Calculated properties

Compound, Space group, Method, Calculated band gap [eV]
Ni2Rh2Zn, I4/mmm, r²SCAN, 0.0